formula	case	method	remark	result
amorphous InGaZnO4 (cooled at 270 K/ps)	O atom (neighbours Zn at 1.91 Å (which has 3 O), Zn at 1.93 Å (4 O), Zn at 2.07 Å (4 O), In at 2.24 Å (5 O); 2.67 Å from the defect) at an O vacancy (charge +1; the missing O was bonded to 2 In, 1 Ga and 1 Zn; nearest metals Ga at 1.9 Å, Zn at 2.0 Å, In at 2.2 Å, In at 2.3 Å and In at 3.7 Å)	DFT (r2SCAN)	a learned potential made the glass; it may ionize in a larger cell; this form is never the stable one in HSE06	atomic s spin population ρ_s in the PAW sphere 0.007 electrons; p spin population ρ_p inside the atom's PAW sphere 0.023 electrons
amorphous In-Ga-Zn-O (In:Ga:Zn = 1:3:2)	O atom (neighbours Ga at 1.86 Å (which has 3 O), Ga at 1.91 Å (4 O), In at 2.11 Å (5 O); 2.32 Å from the defect) at an O vacancy (charge +1; the missing O was bonded to 1 In, 1 Ga and 1 Zn; nearest metals Ga at 1.7 Å, Zn at 2.0 Å, In at 2.5 Å, Ga at 3.1 Å and In at 3.5 Å)	DFT (r2SCAN)	a learned potential made the glass; this form is never the stable one in HSE06	atomic s spin population ρ_s in the PAW sphere 0.008 electrons; p spin population ρ_p inside the atom's PAW sphere 0.046 electrons
amorphous In-Ga-Zn-O (In:Ga:Zn = 1:1:2)	O atom (neighbours Zn at 2.06 Å (which has 5 O), In at 2.11 Å (4 O), In at 2.14 Å (5 O), Ga at 2.20 Å (5 O); 2.65 Å from the defect) at an O vacancy (charge +1; the missing O was bonded to 1 In, 1 Ga and 2 Zn; nearest metals Zn at 1.8 Å, In at 2.0 Å, Zn at 2.3 Å, Ga at 2.5 Å and Zn at 3.2 Å)	LAK on r²SCAN geometries	a learned potential made the glass; it may ionize in a larger cell; this form is never the stable one in HSE06	atomic s spin population ρ_s in the PAW sphere 0.009 electrons; p spin population ρ_p inside the atom's PAW sphere 0.074 electrons
amorphous In-Ga-Zn-O (In:Ga:Zn = 1:3:6)	In atom (neighbours O at 2.06, 2.09, 2.15, 2.15 and 2.20 Å; nearest metal Zn at 2.97 Å; 5.11 Å from the defect) at an O vacancy holding one H (charge 0; as H on metal; the missing O was bonded to 1 In, 2 Ga and 1 Zn; nearest metals Ga at 1.7 Å, Ga at 1.9 Å, Zn at 1.9 Å, In at 2.6 Å and Ga at 3.2 Å)	DFT (r2SCAN)	a learned potential made the glass; this form is never the stable one in HSE06	atomic s spin population ρ_s in the PAW sphere 0.003 electrons; p spin population ρ_p inside the atom's PAW sphere 0.002 electrons; d-orbital spin population in the atom's PAW sphere 0.001 electrons
In-Zn-O in the amorphous phase (In:Zn at. ratio 1:2)	In atom (neighbours O at 2.07, 2.09, 2.18, 2.21 and 2.28 Å; nearest metal Zn at 3.08 Å; 5.03 Å from the defect) at an O vacancy (charge +1; the missing O was bonded to 3 In and 2 Zn; nearest metals Zn at 1.8 Å, In at 2.2 Å, In at 2.4 Å, Zn at 2.5 Å and In at 2.7 Å)	DFT (r2SCAN)	a learned potential made the glass; it may ionize in a larger cell; this form is never the stable one in HSE06	atomic s spin population ρ_s in the PAW sphere 0.001 electrons; p spin population ρ_p inside the atom's PAW sphere 0.000 electrons; d-orbital spin population in the atom's PAW sphere 0.000 electrons
amorphous In-Ga-Zn-O (In:Ga:Zn = 3:1:2)	Zn atom (neighbours O at 1.95, 1.97, 2.06 and 2.10 Å; nearest metal In at 2.94 Å; 4.24 Å from the defect) at interstitial H (charge 0; as H on metal; nearest metals Zn at 1.8 Å, In at 2.3 Å, In at 2.8 Å, Zn at 3.0 Å and Ga at 3.1 Å)	DFT (r2SCAN)	a learned potential made the glass; the structure isn't a minimum in HSE06; this form is never the stable one in HSE06	atomic s spin population ρ_s in the PAW sphere 0.002 electrons; p spin population ρ_p inside the atom's PAW sphere 0.002 electrons; d-orbital spin population in the atom's PAW sphere 0.003 electrons
a-Ga2O3	Ga atom (neighbours O at 1.84, 1.87, 1.91, 2.05 and 2.08 Å; nearest metal Ga at 2.97 Å; 3.73 Å from the defect) at an O vacancy (charge +1; the missing O was bonded to 3 Ga; nearest metals Ga at 1.7 Å, Ga at 1.7 Å, Ga at 1.8 Å, Ga at 3.7 Å and Ga at 3.7 Å)	HSE06 on r²SCAN geometries	a learned potential made the glass; this form is never the stable one in HSE06	atomic s spin population ρ_s in the PAW sphere 0.002 electrons; p spin population ρ_p inside the atom's PAW sphere 0.004 electrons; d-orbital spin population in the atom's PAW sphere 0.002 electrons
amorphous In-Ga-Zn-O (In:Ga:Zn = 1:2:1)	In atom (neighbours O at 2.07, 2.08, 2.36, 2.39 and 2.39 Å; nearest metal Ga at 3.05 Å; 2.01 Å from the defect) at an O vacancy (charge +1; the missing O was bonded to 1 In and 2 Ga; nearest metals Ga at 1.7 Å, In at 2.0 Å, Ga at 2.4 Å, Zn at 2.7 Å and Ga at 3.6 Å)	DFT (r2SCAN)	a learned potential made the glass; this form is never the stable one in HSE06	atomic s spin population ρ_s in the PAW sphere 0.041 electrons; p spin population ρ_p inside the atom's PAW sphere 0.040 electrons; d-orbital spin population in the atom's PAW sphere 0.011 electrons
amorphous In-Ga oxide (In:Ga = 1:2)	H atom (neighbours Ga at 1.94 Å (which has 4 O), Ga at 2.15 Å (4 O); nearest O at 2.29 and 2.37 Å; H at 0.910 Å) at an O vacancy holding two H (charge +1; as H2; the missing O was bonded to 4 Ga; nearest metals Ga at 1.9 Å, Ga at 2.2 Å, Ga at 2.3 Å, Ga at 2.3 Å and Ga at 3.3 Å)	HSE06 on r²SCAN geometries	a learned potential made the glass; this form is never the stable one in HSE06	atomic s spin population ρ_s in the PAW sphere 0.079 electrons
Ga-Zn-O in the amorphous phase (Ga:Zn at. ratio 5:1)	Ga atom (neighbours O at 1.90, 1.91, 1.94 and 1.95 Å; nearest metal Ga at 2.66 Å; 2.36 Å from the defect) at an O vacancy (charge +1; the missing O was bonded to 3 Ga; nearest metals Ga at 1.9 Å, Ga at 2.1 Å, Ga at 2.4 Å, Ga at 2.4 Å and Ga at 3.2 Å)	HSE06 on r²SCAN geometries	a learned potential made the glass; this form is never the stable one in HSE06	atomic s spin population ρ_s in the PAW sphere 0.053 electrons; p spin population ρ_p inside the atom's PAW sphere 0.061 electrons; d-orbital spin population in the atom's PAW sphere 0.020 electrons
amorphous In-Ga-Zn oxide (In:Ga:Zn = 5:1:6)	In atom (neighbours O at 2.10, 2.13, 2.15 and 2.17 Å; nearest metal Zn at 3.01 Å; 2.05 Å from the defect) with the most spin in its sphere at an O vacancy (charge +1; the missing O was bonded to 1 In and 3 Zn; nearest metals Zn at 1.8 Å, In at 2.0 Å, Zn at 2.5 Å, Zn at 2.8 Å and Zn at 3.7 Å)	LAK on r²SCAN geometries	a learned potential made the glass; it may ionize in a larger cell; this form is never the stable one in HSE06	atomic s spin population ρ_s in the PAW sphere 0.094 electrons; p spin population ρ_p inside the atom's PAW sphere 0.076 electrons; d-orbital spin population in the atom's PAW sphere 0.008 electrons
amorphous Ga-Zn oxide (Ga:Zn = 1:2)	O atom (neighbours Ga at 1.85 Å (which has 3 O), Ga at 1.86 Å (4 O), Ga at 1.94 Å (4 O); 1.86 Å from the defect) at an O vacancy (charge +1; the missing O was bonded to 3 Ga; nearest metals Ga at 1.6 Å, Ga at 1.9 Å, Ga at 2.4 Å, Zn at 3.5 Å and Zn at 3.7 Å)	DFT (r2SCAN)	a learned potential made the glass; this form is never the stable one in HSE06	atomic s spin population ρ_s in the PAW sphere 0.008 electrons; p spin population ρ_p inside the atom's PAW sphere 0.065 electrons
In-Zn-O in the amorphous phase (In:Zn at. ratio 1:3)	O atom (neighbours Zn at 1.95 Å (which has 4 O), Zn at 1.99 Å (4 O), Zn at 2.00 Å (4 O), Zn at 2.02 Å (4 O); 2.69 Å from the defect) at interstitial H (charge 0; as H on metal; nearest metals Zn at 1.7 Å, Zn at 2.1 Å, Zn at 2.5 Å, Zn at 2.8 Å and Zn at 3.1 Å)	HSE06 on r²SCAN geometries	a learned potential made the glass; the structure isn't a minimum in HSE06; this form is never the stable one in HSE06	atomic s spin population ρ_s in the PAW sphere 0.003 electrons; p spin population ρ_p inside the atom's PAW sphere 0.069 electrons
amorphous In-Ga-Zn-O (In:Ga:Zn = 3:2:1)	Zn atom (neighbours O at 1.93, 1.99, 2.01 and 2.12 Å; H at 1.68 Å; nearest metal In at 3.06 Å; 1.68 Å from the defect) at interstitial H (charge 0; as H on metal; nearest metals Zn at 1.7 Å, Ga at 2.5 Å, In at 2.8 Å, Ga at 2.9 Å and In at 2.9 Å)	LAK on r²SCAN geometries	a learned potential made the glass; this form is never the stable one in HSE06	atomic s spin population ρ_s in the PAW sphere -0.015 electrons; p spin population ρ_p inside the atom's PAW sphere -0.004 electrons; d-orbital spin population in the atom's PAW sphere 0.114 electrons
amorphous In-Ga-Zn oxide (In:Ga:Zn = 2:1:1)	Zn atom (neighbours O at 1.92, 1.94 and 2.04 Å; nearest metal Ga at 2.62 Å; 4.61 Å from the defect) at an O vacancy holding one H (charge 0; as H on metal; the missing O was bonded to 3 In and 1 Ga; nearest metals In at 1.8 Å, In at 2.4 Å, Ga at 2.5 Å, In at 3.5 Å and In at 3.6 Å)	HSE06 on r²SCAN geometries	a learned potential made the glass; this form is never the stable one in HSE06	atomic s spin population ρ_s in the PAW sphere 0.064 electrons; p spin population ρ_p inside the atom's PAW sphere 0.071 electrons; d-orbital spin population in the atom's PAW sphere 0.011 electrons
Ga-Zn-O in the amorphous phase (Ga:Zn at. ratio 1:1)	Ga atom (neighbours O at 1.82, 1.83, 1.86 and 1.90 Å; nearest metal Ga at 3.10 Å; 4.42 Å from the defect) at an O vacancy holding one H (charge 0; as H on metal; the missing O was bonded to 2 Ga and 1 Zn; nearest metals Ga at 1.6 Å, Ga at 1.9 Å, Zn at 2.5 Å, Zn at 3.0 Å and Zn at 3.3 Å)	LAK on r²SCAN geometries	a learned potential made the glass; this form is never the stable one in HSE06	atomic s spin population ρ_s in the PAW sphere 0.001 electrons; p spin population ρ_p inside the atom's PAW sphere 0.001 electrons; d-orbital spin population in the atom's PAW sphere 0.001 electrons
amorphous In-Ga-Zn-O (In:Ga:Zn = 2:3:1)	In atom (neighbours O at 2.12, 2.14, 2.23 and 2.36 Å; H at 2.03 Å; nearest metal Ga at 2.90 Å; 1.84 Å from the defect) at an O vacancy holding one H (charge 0; as H on metal; the missing O was bonded to 1 In and 2 Ga; nearest metals In at 1.8 Å, Ga at 1.9 Å, Ga at 2.4 Å, Zn at 2.8 Å and In at 3.0 Å)	DFT (r2SCAN)	a learned potential made the glass; this form is never the stable one in HSE06	atomic s spin population ρ_s in the PAW sphere 0.032 electrons; p spin population ρ_p inside the atom's PAW sphere 0.025 electrons; d-orbital spin population in the atom's PAW sphere 0.010 electrons